When an In atom (bonded to 5 O; 3.56 Å from the defect) at an O vacancy (charge +2; the missing O was bonded to 4 In; nearest metals In at 2.5 Å, In at 2.5 Å, In at 2.5 Å, In at 2.7 Å and In at 3.5 Å) in amorphous In2O3 is calculated with r2SCAN (remark: such values missed their lab check, which had only other elements; a learned potential made the glass), the ¹¹⁵In NQCC (C_Q) is 245 MHz and the electric field gradient asymmetry parameter is 0.07.
When an In atom (bonded to 6 O at 2.12 to 2.19 Å) in In-Ga-Zn oxide (amorphous, 3:2:1 metal atomic ratio) (pristine, quenched model 3) is calculated with LAK on r2SCAN geometries (remark: such values missed their lab check, which had only other elements; a learned potential made the glass; the sign means little, as η is near 1), the ¹¹⁵In NQCC (C_Q) is 86 MHz.
We ran HSE06 on r2SCAN geometries on an In atom (bonded to 5 O; to 6 O without the defect; 2.54 Å from the defect) at an O vacancy (charge 0; the missing O was bonded to 2 In and 1 Zn; nearest metals Zn at 1.7 Å, In at 2.1 Å, In at 2.5 Å, Zn at 2.7 Å and In at 3.0 Å) in non-crystalline In-Zn oxide of metal composition In:Zn = 5:1 (remark: such values missed their lab check, which had only other elements; a learned potential made the glass; it may ionize in a larger cell) and found that its ¹¹⁵In NQCC (C_Q) is -259 MHz.
We ran HSE06 on r2SCAN geometries on an In atom (bonded to 5 O; 2.51 Å from the defect) at an O vacancy (charge +2; the missing O was bonded to 3 In and 1 Zn; nearest metals Zn at 2.1 Å, In at 2.4 Å, In at 2.5 Å, In at 3.0 Å and Zn at 3.7 Å) in non-crystalline In-Zn oxide of metal composition In:Zn = 2:1 (remark: such values missed their lab check, which had only other elements; a learned potential made the glass; includes a lasting rearrangement of the glass) and found that its ¹¹⁵In NQCC (C_Q) is -410 MHz.
When an In atom (bonded to 5 O at 2.06 to 2.22 Å) in non-crystalline In-Ga oxide of metal composition In:Ga = 2:1 (pristine, quenched model 5) is calculated with LAK on r2SCAN geometries (remark: such values missed their lab check, which had only other elements; a learned potential made the glass), the ¹¹⁵In NQCC (C_Q) is 159 MHz.
We ran HSE06 on r2SCAN geometries on an In atom (bonded to 5 O; 3.11 Å from the defect) at an O vacancy (charge 0; the missing O was bonded to 3 In; nearest metals In at 1.7 Å, In at 2.1 Å, In at 2.5 Å, In at 3.1 Å and In at 3.1 Å) in In-Ga-Zn oxide (amorphous, 4:1:1 metal atomic ratio) (remark: such values missed their lab check, which had only other elements; a learned potential made the glass; it may ionize in a larger cell) and found that its ¹¹⁵In NQCC (C_Q) is 314 MHz.